Computed values

compound	system	method	remark	depth of the impinging particle after 0.7 fs of simulation time [angstrom]	depth of the impinging particle after 4 fs of simulation time [angstrom]	depth of the impinging particle after 7.3 fs of simulation time [angstrom]	depth of the impinging particle after 10.8 fs of simulation time [angstrom]	depth of the impinging particle after 14.6 fs of simulation time [angstrom]	depth of the impinging particle after 19.1 fs of simulation time [angstrom]
bare W(100)	one impact of a neutral 8 eV He atom, incident along the normal, on a line that passes 1.18 Å from W at the top and 1.37 Å from W 1.5 Å below the top, slab at 0 K, depths below the host's highest atom, negative above it	r²SCAN molecular dynamics	one trajectory, not a mean	-3.27	-2.62	-1.97	-1.32	-0.69	-0.24